| Formula | Symmetry | System | Theory | Remark | Result |
|---|---|---|---|---|---|
| SiO2(101) (α-cristobalite, single SiOH: 4.9 nm⁻²) | - | surface O atom (bonded to Si, and to Al of the adsorbate; 0.3 Å below the adsorbate-free surface's top heavy atom) beside the adsorbed product of the step O-SiMe3* + [AlMe2(OiPr)]2 → O-Al2Me3(OiPr)2* + SiMe4 (earlier: SiMe3(NMe2) binds at O-H and loses NMe2 as HNMe2), surface concentration Γ = 0.61 nm⁻² | r2SCAN ΔSCF on r2SCAN+rVV10 geometries | its lab check passed, but had no case like this; the product may have lower forms | O 1s BE (vs. E_vac of the adsorbate-free surface, one-point calibration to experiment) 536.79 eV; O 1s CLS relative to the substrate component -1.18 eV; initial-state contribution to the O 1s core-level shift relative to the substrate peak -0.97 eV; ΔBE_final(O 1s) vs. substrate peak -0.21 eV |
| gaseous AlH3(SMe2) | - | name: (dimethyl sulfide)trihydridoaluminium | binary-encounter-Bethe (BEB) theory on Hartree-Fock orbitals with an ωB97M-V threshold | not checked against measurements | maximum total electron ionization cross section σ_max 13.7 Å²; electron kinetic energy at the ionisation cross-section peak (E_peak) 64 eV |
| Mo(110)-(2×1) with 0.5 ML of O in threefold hollow sites | - | O atom (bonded to Mo, and to 3 Mo of the surface) of intact adsorbed MoO2Cl2, surface concentration Γ = 0.89 nm⁻² | PBEsol ΔSCF on r2SCAN+rVV10 geometries | not checked against measurements; partly dissociated, with a bond stretched by over 18% | chemical shift of the oxygen 1s binding energy relative to oxygen bonded to molybdenum in MoO2Cl2 vapour, corrected by adding the work function of the adsorbate-free surface -2.29 eV |
| O on N's site in a stack of amorphous HfO2 and amorphous SiO2 between TiN(001) electrodes with 1.7 more O per nm² | - | in the electrode's outer plane at interface 1 (with the amorphous HfO2), at a site bonded to 5 Ti, 8.6×10¹³ per cm² | LAK | one site in one model | Bader partial charge of O -1.41 e |
| gas-phase ion-pair formation e⁻ + YCp3 → YCp2⁺ + Cp⁻ + e⁻ | - | - | PBE0-D3(BJ)//ωB97X-D3(BJ) | not checked against measurements | 0 K thermochemical threshold energy 6.93 eV |
| a-Al2O3 with an OH site density of 7.2 sites/nm² | - | reaction O-H* + GeH4 → O-GeH3* + H2, 1.11 nm² surface unit cell, gas-phase pressure of 10 Pa | transition-state theory on rev-vdW-DF2//r2SCAN+rVV10 | this method missed its lab check on sticking probabilities; a higher saddle may lie on the way; a lower path may exist; includes a surface proton's move; one patch of a glass that a learned potential made; other bonds change too; the slab has a lower form | Arrhenius activation energy of the reaction from the adsorbed state at 250 °C 1.52 eV; log10 of the forward rate constant from the adsorbed state (s⁻¹) at 250 °C -3.8 |
| NiSi | Pnma | interstitial He (He_{i}) diffusion, path through substitutional He formed by Si kick-out, along the minimum-D direction [100] | PBEsol + harmonic transition-state theory on rescaled r2SCAN geometries and vibrations | not checked against measurements; most of the impurity would be trapped at vacancies, so a measured diffusivity would be lower | log10 of the diffusion coefficient in m²/s at 100 °C -22.7; log10 of the diffusion coefficient in m²/s at 400 °C -15.1; log10 of the diffusion coefficient in m²/s at 800 °C -11.7; apparent activation energy of the diffusion coefficient at 400 °C 1.24 eV; log10 of the diffusion pre-exponential factor D0 (m²/s) at 400 °C -5.9 |
| Ta(Zr) substitutional point defect at the 180° domain wall with (010) wall plane in FE orthorhombic Pca2_1 ZrO2 | - | Pbca-like wall, tetragonal mode reversed, polar layers in registry, charge state +1, defect at (0, 0, 0) in the nonpolar parent cell, one defect per 54 Å² of wall | HSE06 on r2SCAN+rVV10 geometries | not checked against measurements; uncorrected for its images' field, which can attract the wall | defect–wall interaction energy, with attraction counted as positive -0.006 eV; defect energy offset between the two domains, magnitude 0.002 eV |